First-principles data

At the DFT-HSE06 level, Ti2SnO6 (space group P-31m) shows a volume of 10.7 Å³ per atom.